r²SCAN predicts that Au$_{2}$Sb$_{3}$ [R$\bar{3}$m] has a Fermi-level density of states g(E$_{F}$) in the presence of SOC of 0.45 per eV per atom.

r²SCAN predicts that Au$_{4}$CuMg [C2/m] has a Fermi-level density of states g(E$_{F}$) in the presence of SOC of 0.29 per eV per atom.

r²SCAN predicts that Pt$_{2}$BaSb$_{2}$ [P2$_{1}$/m] has a Fermi-level density of states g(E$_{F}$) in the presence of SOC of 0.53 per eV per atom.

r²SCAN predicts that Co$_{3}$Te$_{4}$ [Fd$\bar{3}$m] has a Fermi-level density of states g(E$_{F}$) in the presence of SOC of 0.30 per eV per atom.

r²SCAN predicts that Cu6MnWSe8 [P-4m2] has a Fermi-level density of states g(E$_{F}$) in the presence of SOC of 0.23 per eV per atom.

r²SCAN predicts that Hg$_{3}$Y [P6$_{3}$/mmc] has a Fermi-level density of states g(E$_{F}$) in the presence of SOC of 0.51 per eV per atom.

r²SCAN gives In$_{2}$ZnPdIr$_{2}$Zr$_{3}$ [Amm2] a Fermi-level density of states g(E$_{F}$) in the presence of SOC of 0.62 per eV per atom.

r²SCAN gives Au$_{14}$PdAs [Amm2] a Fermi-level density of states g(E$_{F}$) in the presence of SOC of 0.36 per eV per atom.

r²SCAN gives Ag$_{3}$Pt$_{5}$ [Amm2] a Fermi-level density of states g(E$_{F}$) in the presence of SOC of 0.78 per eV per atom.

r²SCAN predicts that TiMnIrZn [F-43m] has a Fermi-level density of states g(E$_{F}$) in the presence of SOC of 0.59 per eV per atom and a cohesive energy with SOC of 4.45 eV per atom.

r²SCAN predicts that Re$_{2}$PbO$_{6}$ [R$\bar{3}$m] has a Fermi-level density of states g(E$_{F}$) in the presence of SOC of 0.32 per eV per atom.

r²SCAN gives V$_{3}$TlS$_{5}$ [C2/m] a Fermi-level density of states g(E$_{F}$) in the presence of SOC of 0.16 per eV per atom.

r2SCAN+rVV10 gives Ga$_{2}$GeTe$_{4}$ [I$\bar{4}$2m] a Fermi-level density of states g(E$_{F}$) in the presence of SOC of 0.11 per eV per atom.

r²SCAN gives SnZn$_{5}$Au$_{6}$ [P2/m] a Fermi-level density of states g(E$_{F}$) in the presence of SOC of 0.25 per eV per atom.

r²SCAN predicts that Ti$_{2}$PuLi$_{3}$S$_{6}$ [C2/m] has a Fermi-level density of states g(E$_{F}$) in the presence of SOC of 0.12 per eV per atom.

r²SCAN predicts that GaTaAs [P4/nmm] has a Fermi-level density of states g(E$_{F}$) in the presence of SOC of 0.36 per eV per atom.

r²SCAN predicts that GaAu$_{6}$Sr [R$\bar{3}$m] has a Fermi-level density of states g(E$_{F}$) in the presence of SOC of 0.22 per eV per atom.

r2SCAN+rVV10 gives MnNa$_{2}$Te$_{3}$ [C2/m] a Fermi-level density of states g(E$_{F}$) in the presence of SOC of 0.27 per eV per atom.

r²SCAN gives PtSr$_{3}$P$_{4}$ [Immm] a Fermi-level density of states g(E$_{F}$) in the presence of SOC of 0.16 per eV per atom.

r²SCAN predicts that CuCoHf$_{2}$Ge$_{2}$ [P3m1] has a Fermi-level density of states g(E$_{F}$) in the presence of SOC of 0.11 per eV per atom.

r²SCAN predicts that IrTiGe [P$\bar{6}$m2] has a Fermi-level density of states g(E$_{F}$) in the presence of SOC of 0.46 per eV per atom.

r²SCAN predicts that Sn$_{4}$Ga$_{4}$Sr$_{3}$ [Immm] has a Fermi-level density of states g(E$_{F}$) in the presence of SOC of 0.32 per eV per atom.

r2SCAN+rVV10 predicts that La$_{4}$Sb$_{2}$AsTe [P2/m] has a Fermi-level density of states g(E$_{F}$) in the presence of SOC of 0.28 per eV per atom.

r²SCAN predicts that Ga$_{2}$PtCa$_{2}$ [C2/m] has a Fermi-level density of states g(E$_{F}$) in the presence of SOC of 0.52 per eV per atom.